Calculated properties

(111)-oriented polar orthorhombic Hf₀.₅Zr₀.₅O₂ (space group Pca2_1) between short-circuited (0001)-oriented ruthenium electrodes, 6 cation planes thick, ordered alloy, hcp Ru strained to fit the film, abrupt single-domain model, polarization counted from cubic fluorite, with V in place of all the outermost cations and 1/2 O added for each outermost cation at its top interface
functional: LDA on r²SCAN+rVV10 geometries
remark: not checked against measurements
areal energy difference ΔE/A (polarised up minus polarised down): -0.52 J/m2

ferroelectric Pca2_1 ZrO₂(001) film sandwiched between Ti-terminated TiN(111) electrodes under short-circuit conditions, 8 cation planes thick, rock-salt TiN strained to fit the film, abrupt single-domain model, polarization counted from cubic fluorite, with 1/2 O added and 1/2 H added for each outermost cation at its top interface
functional: r²SCAN+rVV10
remark: not checked against measurements
areal energy difference ΔE/A (polarised up minus polarised down): -0.28 J/m2
top-electrode voltage at which both polarization states are equally stable (to first order): 0.29 V

short-circuited CoSi₂(001)/Hf₀.₅Zr₀.₅O₂(001)/CoSi₂(001) capacitor with a ferroelectric Pca2_1 film and Si-terminated electrodes, 8 cation planes thick, ordered alloy, fluorite-type CoSi2 strained to fit the film, abrupt single-domain model, polarization counted from cubic fluorite, with 1/2 O added and 1/2 H added for each outermost cation at its top interface
functional: RPBE on r²SCAN+rVV10 geometries
remark: not checked against measurements; the electrode is strained by up to 5.1%; an electrode reconstructed
areal energy difference ΔE/A (polarised up minus polarised down): 0.33 J/m2